{"compound": "β-Tl2TeO3", "system": "interstitial H (H(i))", "method": "HSE06", "transition level above valence band (+1/-1) [eV]": 2.62, "transition level below conduction band (+1/-1) [eV]": 0.48}
{"compound": "Zn2Sn2AsP3", "space_group": "C2", "system": "(100) surface, ending in half a plane of P over ZnSn, from the bulk band edges", "method": "r²SCAN", "ionization potential [eV]": 5.31}